Simulation summary

PtSbAs (Pnma, no. 62), face: (0 1 1), rich: As by DFT-r2SCAN -> surface energy of the lowest termination of (011) at the As-rich limit 0.67 J/m²